compound; space group; case; theory; result
HfNb2O8Zr; #10; +3% uniaxial strain along [010]; PBE; mean atomic volume 10.8 A^3/atom
HgMnS2; #8; -; PBE; maximum atom-resolved spin moment 3.981 μB
Ge3Si2Sn; #119; +1.2% shear strain between [100] and [001]; HSE06; calculated min. direct gap 0.772 eV
OSn; -; two-dimensional crystal, +1% uniaxial strain along a shortest lattice vector; PBE+D3(BJ); ionization potential 5.43 eV